According to r²SCAN, NdAlGe (I41md) has an energy of formation of -0.78 eV/atom.
At the r²SCAN+rVV10 level, Ru5Rh4 (I4/mmm) shows an energy of formation of 0.04 eV/atom.
According to r²SCAN, wolframite-type ScTaO4 has an energy of formation of -3.49 eV/atom.
At the r²SCAN level, LiCu (Fd-3m) shows an energy of formation of 0.01 eV/atom.